The reaction MoO2Cl2 → MoO2Cl* + Cl* at a full inhibitor layer of 3-hexyne (bound by hexyne → C6H9* + ½ H2; 3.2 per nm²) on bare Ru(0001) (1.57 nm² cell, gas at 10 Pa) was studied in transition-state theory on r2SCAN+rVV10 (remark: not checked against measurements; no saddle was found; the product can fall back, so it assumes a further step that takes 1 s; the products lie above the transition state; with estimated vibrations), where its common logarithm of the net per-site reaction rate in s⁻¹ at 250 °C, competition from other reactions ignored equals -13.8, its common logarithm of the net per-site reaction rate in s⁻¹ at 400 °C, competition from other reactions ignored equals -13.7 and its common logarithm of the net per-site reaction rate in s⁻¹ at 550 °C, competition from other reactions ignored equals -13.7.

Within r2SCAN+rVV10, a supported Au_6 cluster on bare GaAs(110) (lowest-lying isomer found, unreacted with the support) (remark: this method missed its lab check; may include a change of the surface itself; a larger cell may hold a lower, longer shape; the flat form isn't level) is found to have an adatom detachment energy (one atom, final state an isolated adatom) of 1.13 eV.

Within harmonic transition-state theory on rev-vdW-DF2, the reaction CH<sub>3</sub>N(C)CH<sub>2</sub>CN(CH<sub>3</sub>)CH<sub>3</sub>* + O* → CH<sub>3</sub>N(C)CH<sub>2</sub>CN(CH<sub>2</sub>)CH<sub>3</sub>* + OH* on the Ni(111) surface (remark: this method missed its lab check on barriers) is found to have a log10 of the forward rate coefficient in s⁻¹ per surface site at 200 °C, for unit coverages of the reactants of 0.1, a log10 of the forward rate coefficient in s⁻¹ per surface site at 300 °C, for unit coverages of the reactants of 2.6, a log10 of the forward rate coefficient in s⁻¹ per surface site at 400 °C, for unit coverages of the reactants of 4.3 and a log10 of the reverse rate coefficient in s⁻¹ per surface site at 300 °C, for unit coverages of the reacting species of 3.1.

Within rev-vdW-DF2, Mo(321) with adsorbed COH is found to have a sum of net atomic Bader charges over the adsorbate of -1.01 e, a work function shift on adsorption at 1 adsorbate per 1.11 nm² of -0.18 eV and an ω<sub>max</sub> of the adsorbate (harmonic) of 3493 cm⁻¹.

The etch step (*O)3Si(OH) + COF2(g) → (*O)3SiF + COF(OH)(g) (COF2 replacing OH) on OH-terminated α-cristobalite SiO<sub>2</sub>(101) (4.9 single silanols/nm²) (1.63 nm^2 surface supercell) was studied in transition-state theory on HSE06-D3(BJ)//r2SCAN+rVV10 (remark: r2SCAN+rVV10 missed its lab check on barriers), where its log10 of the rate per vacant site in s⁻¹ for barrier crossing from the gas phase, 1 Torr and 25 °C equals -15.5, its log10 of the rate per vacant site in s⁻¹ for barrier crossing from the gas phase, 1 Torr and 250 °C equals -8.9, its log10 of the rate per vacant site in s⁻¹ for barrier crossing from the gas phase, 1 Torr and 600 °C equals -5.2, its lg(k/s⁻¹) at 25 °C, reactant already adsorbed equals -10.2, its lg(k/s⁻¹) at 250 °C, reactant already adsorbed equals -1.2 and its lg(k/s⁻¹) at 600 °C, reactant already adsorbed equals 3.5.

The Cl interstitial (Cl<sub>i</sub>) in c-indium oxide was studied in r2SCAN with HSE06 band edges (remark: a lower state may be missing; a charge may not be stable; the host's gap may be too narrow), where its (+/0) CTL above the VBM equals 1.74 eV, its (+/0) CTL below the CBM equals 0.87 eV, its (0/-) CTL above the VBM equals 1.84 eV and its (0/-) CTL below the CBM equals 0.77 eV.

Au on Al's site in α-Al2O3 in R-3c (charge +2, no free-carrier scattering, 1e20 defects/cm³, averaged over directions) was studied in HSE06 (partly with r2SCAN force constants) + T-matrix and Boltzmann transport (remark: the same calculation in r2SCAN missed its lab check on dopants that give free carriers; the defect's scattering is probably a little low; may not be converged in the phonon mesh), where its lattice thermal conductivity κ<sub>L</sub> at 200 K equals 35.4 W/m·K, its lattice thermal conductivity κ<sub>L</sub> at 400 K equals 18.5 W/m·K and its lattice thermal conductivity κ<sub>L</sub> at 600 K equals 13.1 W/m·K.

Within HSE06-D3//r2SCAN+rVV10, (benzene)(1,3-cyclohexadiene)ruthenium adsorbed on amorphous HfO2 with 6.7 OH per nm² (coverage 0.84 per nm², intact) (remark: not checked against measurements; one small patch, and a learned potential made the glass) is found to have an adsorption energy (negative if bound) of -1.52 eV.

the reaction cyclo[CH(O)CHCHCHCH]* → CHCHCHCHCHO* on Ir(111) was studied in optB88-vdW//rev-vdW-DF2 (remark: the same calculation in rev-vdW-DF2 missed its lab check), where its E<sub>a</sub> from the adsorbed reactant equals 0.77 eV.

Within r2SCAN molecular dynamics, one impact of a neutral 25 eV Ar atom on bare W(110) (incident along the normal, on a line that passes 1.57 Å from W at the top and 1.69 Å from W at the top, slab at 0 K) (remark: one trajectory, not a mean) is found to have an end-of-run kinetic energy of the non-escaping atoms at t = 416 fs of 6.86 eV, a potential energy change at the end of the simulation (416 fs) of 6.38 eV and an energy transferred to the surrounding solid, modelled by damping, over the full 416 fs trajectory of 6.55 eV.

A Mo atom (in C10H24MoN3; bonded to 3 N, and to Si of the surface) of the adsorbed product of the step Si-H* + Mo(NtBu)2(NMe2)2 → Si-Mo(NtBu)2(NMe2)* + HNMe2 on Si(100)-(2×1), with one H on each dimer atom (coverage 0.85 per nm²) was studied in r2SCAN ΔSCF on r2SCAN+rVV10 geometries (remark: not checked against measurements; the product may have lower forms; less sure for a transition metal in a compound), where its core-level Mo 3d5/2 binding-energy shift (relative to Mo bonded to 4 N in gaseous Mo(NtBu)2(NMe2)2) equals -0.67 eV, its initial-state part of the Mo 3d5/2 shift (relative to Mo bonded to 4 N in gaseous Mo(NtBu)2(NMe2)2) equals 0.79 eV and its final-state (screening) part of the Mo 3d5/2 shift (relative to Mo bonded to 4 N in gaseous Mo(NtBu)2(NMe2)2) equals -1.46 eV.

Within r²SCAN, an In atom (bonded to 6 O; 3.29 Å from the defect) at interstitial H (charge -1; as H on metal; nearest metals Ga at 1.7 Å, Zn at 1.7 Å, Ga at 3.0 Å, In at 3.3 Å and Ga at 3.4 Å) in amorphous form of InGaZnO<sub>4</sub> (remark: such values missed their lab check, which had only other elements; a learned potential made the glass; the structure isn't a minimum in HSE06; usually not the lowest form at this charge) is found to have a ¹¹⁵In quadrupolar coupling constant C_Q of 126 MHz and a quadrupolar asymmetry of 0.21.